Q: What does DFT-LDA give for Cd3PbS2Te2 [Pm]?
A: The formation energy per atom is -0.36 eV/atom.

Task: estimate the HSE result for Ag2Cu2S4Ti [I-42m].
Answer: formation energy per atom -0.70 eV/atom